Computed values

Calculations on Ge4S2SeTe (space group Cm, monoclinic) with PBE (remark: doubtful: it includes the strain energy of another functional's geometry) yield an enthalpy of formation of -0.18 eV atom⁻¹. With r²SCAN+D3(BJ), we obtain for CGeO8SiSn (space group Imm2, orthorhombic) (remark: doubtful: it includes the strain energy of another functional's geometry) an enthalpy of formation of -1.71 eV atom⁻¹. Calculations on a two-dimensional crystal of BiSb3Se4Te2 (space group Pm, monoclinic) (1 ML) with SCAN (remark: doubtful: it includes the strain energy of another functional's geometry) yield an enthalpy of formation of -0.16 eV atom⁻¹. With PBEsol, we obtain for NbAs2 (space group I4/mmm) an enthalpy of formation of -0.47 eV atom⁻¹. Experiment gives MnTe2 (Pa-3) a formation enthalpy of -125.6 kJ/mol. With PBE, we obtain for MnTe2 (space group Pa-3) an enthalpy of formation of -0.13 eV atom⁻¹. With MACE-MPA-0 (machine-learned potential), we obtain for ordered TlCl0.5I0.5 (space group Amm2, orthorhombic) (remark: doubtful: it includes the strain energy of another functional's geometry) an enthalpy of formation of -0.91 eV atom⁻¹. With r²SCAN+rVV10, we obtain for AlMgPt2 (space group P21, monoclinic) (remark: doubtful: it includes the strain energy of another functional's geometry) an enthalpy of formation of -0.93 eV atom⁻¹. Calculations on Ga3P2Sb (space group Imm2, orthorhombic) with PBEsol (remark: doubtful: it includes the strain energy of another functional's geometry) yield an enthalpy of formation of -0.26 eV atom⁻¹. Calculations on Cd2HfTiO6 (space group R3) with SevenNet-l3i5 (machine-learned potential) yield an enthalpy of formation of -2.37 eV atom⁻¹. Calculations on AgIn (space group P-6m2, hexagonal) with WC (remark: doubtful: it includes the strain energy of another functional's geometry) yield an enthalpy of formation of 0.03 eV atom⁻¹. With PBEsol, we obtain for Fe3CoNi2 (space group C2/m) (remark: doubtful: it includes the strain energy of another functional's geometry) an enthalpy of formation of -0.01 eV atom⁻¹. Calculations on Hf2Ti2NbC4N (space group Imm2) with PBEsol yield an enthalpy of formation of -1.09 eV atom⁻¹. With LDA, we obtain for MnPtSb (space group P42/mmc, tetragonal) (remark: doubtful: it includes the strain energy of another functional's geometry) an enthalpy of formation of 0.04 eV atom⁻¹. With PBEsol, we obtain for Cd4S3Se2Zn (space group Imm2, orthorhombic) an enthalpy of formation of -0.62 eV atom⁻¹. With PBEsol, we obtain for Hf3SiO8 (space group Immm) an enthalpy of formation of -3.22 eV atom⁻¹. In experiments on NiSi2 (Fm-3m), the formation enthalpy is -94.5 kJ/mol (298 K). With PW91, we obtain for NiSi2 (space group Fm-3m, cubic) (remark: doubtful: it includes the strain energy of another functional's geometry) an enthalpy of formation of -0.32 eV atom⁻¹. As measured, GaP (F-43m) has a formation enthalpy of -101 kJ/mol, or -0.523 eV/atom. Calculations on 2H-GaP with PET-OMAD-S (machine-learned potential) yield an enthalpy of formation of -0.40 eV atom⁻¹. With MACE-MPA-0 (machine-learned potential), we obtain for Li2AgSn (space group Fm-3m) an enthalpy of formation of -0.32 eV atom⁻¹. With SevenNet-l3i5 (machine-learned potential), we obtain for a two-dimensional crystal of ordered WSe1.5S0.5 (space group Cm, monoclinic) (1 ML) (remark: doubtful: it includes the strain energy of another functional's geometry) an enthalpy of formation of -0.63 eV atom⁻¹. Experiment gives MoSi2 (I4/mmm) a formation enthalpy of -31.48 kcal/mol (298 K). Calculations on alpha-MoSi2 (space group I4/mmm) with PBEsol yield an enthalpy of formation of -0.60 eV atom⁻¹. With r²SCAN+rVV10, we obtain for a two-dimensional crystal of alpha-OPb (1 ML) (remark: doubtful: it includes the strain energy of another functional's geometry) an enthalpy of formation of -1.27 eV atom⁻¹. Calculations on CuKS2 (space group Cmcm, orthorhombic) with PBEsol yield an enthalpy of formation of -0.56 eV atom⁻¹. Experiment gives RuSi (phase not stated) a formation enthalpy of -84.5 kJ/mol (298 K). With rSCAN, we obtain for FeSi-type RuSi (space group P213, cubic) (remark: doubtful: it includes the strain energy of another functional's geometry) an enthalpy of formation of -0.64 eV atom⁻¹. With PBE+D3(BJ), we obtain for Sr3CaSi8 (space group C222) (remark: doubtful: it includes the strain energy of another functional's geometry) an enthalpy of formation of -0.42 eV atom⁻¹.